Calculated properties

delafossite silver indium oxide, substitutional Ta impurity at the In site, 1 out of 7
functional: r2SCAN
energy of substitution: -2.1 eV

Fe5Si (P-3m1), Al substituting for Si, 1 in 6
functional: PBEsol
energy of substitution: 0.7 eV

LaCu$_{2}$Ga$_{3}$ (P6/mmm), substitutional Sn impurity at the Ga site, 1 out of 18
functional: r2SCAN
energy of substitution: 0.6 eV

PtMn (P4/mmm), substitutional Mg impurity at the Mn site, 1 out of 16
functional: SevenNet-l3i5 (machine-learned potential)
energy of substitution: -0.4 eV

PuCo2Si2 (Fmmm), Pd substituting for Co, 1 in 12
functional: PBEsol
energy of substitution: 0.0 eV

Y$_{5}$AuSe$_{4}$ (I4/m), substitutional Zr impurity at the Y site (next to 2 Au and 4 Se), 1 out of 20
functional: r²SCAN+SOC
remark: doubtful: it includes the strain energy of another functional's geometry
energy of substitution: 1.2 eV

wurtzite-stannite Cu2ZnGeS4 (Pmn21), Cl substituting for S (site 1 of 3), 1 in 16
functional: HSE06
remark: doubtful: it includes the strain energy of another functional's geometry
energy of substitution: 0.8 eV

L12 TaRh$_{3}$, substitutional Li impurity at the Rh site, 1 out of 24
functional: PBEsol
energy of substitution: 1.3 eV

Be$_{2}$Hf (P6/mmm), substitutional Ga impurity at the Be site, 1 out of 24
functional: PBEsol
energy of substitution: -0.9 eV

tetragonal scheelite bismuth orthovanadate, substitutional Zn impurity at the Bi site, 1 out of 4
functional: vdW-DF-C09
energy of substitution: 2.2 eV

Sn3Ge3Se5Te (P3m1), Sb substituting for Sn (site 2 of 3), 1 in 9
functional: PBEsol
energy of substitution: 0.9 eV

Ti$_{3}$Sn (Pm$\bar{3}$m), substitutional Mn impurity at the Ti site, 1 out of 24
functional: rev-vdW-DF2
remark: doubtful: it includes the strain energy of another functional's geometry
energy of substitution: 1.0 eV

CrAlF$_{6}$ (P$\bar{3}$1c), substitutional Hg impurity at the Al site, 1 out of 6
functional: LDA
remark: doubtful: it includes the strain energy of another functional's geometry
energy of substitution: 9.6 eV

AlB2-type magnesium diboride (P6/mmm), substitutional Mo impurity at the Mg site, 1 out of 8
functional: r²SCAN+rVV10
remark: doubtful: it includes the strain energy of another functional's geometry
energy of substitution: -0.6 eV

SrBiO$_{3}$ (C2/c), substitutional As impurity at the Bi site (site 2 of 2), 1 out of 8
functional: TM
remark: doubtful: it includes the strain energy of another functional's geometry
energy of substitution: -1.0 eV

SrMg6Zn4 (P-6m2), Al substituting for Mg (12-fold site), 1 in 18
functional: PET-OMat-S (machine-learned potential)
energy of substitution: 0.0 eV

Y$_{2}$CBr$_{2}$ (R$\bar{3}$m), substitutional Si impurity at the C site, 1 out of 7
functional: HSE06+D3(BJ)
energy of substitution: 0.6 eV

rock-salt gallium mononitride (Fm$\bar{3}$m), substitutional Ta impurity at the Ga site, 1 out of 27
functional: LDA
remark: doubtful: it includes the strain energy of another functional's geometry
energy of substitution: -0.9 eV

KBa$_{2}$BiO (P2/m), substitutional Cl impurity at the O site, 1 out of 6
functional: TM
remark: doubtful: it includes the strain energy of another functional's geometry
energy of substitution: 1.5 eV

hexagonal La2O3 (P-3m1), Ge substituting for O (6-fold site), 1 in 18
functional: PBEsol
energy of substitution: 8.1 eV

PdNb2S6 (C2/m), Te substituting for S (site 2 of 3), 1 in 18
functional: HSE06+D3(BJ)
energy of substitution: 1.1 eV

TiV2Ir (F-43m), Nb substituting for V (next to 4 Ti and 4 V), 1 in 16
functional: SevenNet-l3i5 (machine-learned potential)
energy of substitution: 0.2 eV

Au5Sn (R32), Ni substituting for Sn, 1 in 4
functional: r2SCAN
remark: doubtful
energy of substitution: 0.8 eV

PdWP$_{2}$ (P6$_{3}$/mmc), substitutional Bi impurity at the P site, 1 out of 16
functional: r2SCAN
energy of substitution: 2.6 eV

Au4Sn2Sb (P21/m), Ga substituting for Au (7-fold site), 1 in 16
functional: optB88-vdW
remark: doubtful: it includes the strain energy of another functional's geometry
energy of substitution: 0.2 eV

Ca$_{8}$As$_{5}$S (I$\bar{4}$), substitutional Sb impurity at the As site (site 2 of 2), 1 out of 10
functional: PBEsol
energy of substitution: 0.5 eV

fcc zirconium, substitutional W, 1 out of 27
functional: AM05
remark: doubtful: it includes the strain energy of another functional's geometry
energy of substitution: 1.3 eV

Pt$_{5}$Ni$_{7}$ (C2/m), substitutional Pd impurity at the Ni site (site 2 of 3), 1 out of 21
functional: HSE06
remark: doubtful: it includes the strain energy of another functional's geometry
energy of substitution: 0.3 eV

sodium monouranate (Pbam), substitutional Sr impurity at the Na site, 1 out of 8
functional: OFR2
energy of substitution: -2.2 eV

V$_{4}$CP$_{2}$N (P$\bar{3}$m1), substitutional O impurity at the N site, 1 out of 4
functional: HSE06
energy of substitution: -0.9 eV

ZrNi$_{4}$Ag (F$\bar{4}$3m), substitutional Au impurity at the Ag site, 1 out of 4
functional: PBEsol
energy of substitution: -0.6 eV

Sn2Ge7Si7 (Pm), Sb substituting for Sn (next to 3 Ge and 1 Si), 1 in 4
functional: LDA
remark: doubtful: it includes the strain energy of another functional's geometry
energy of substitution: 0.4 eV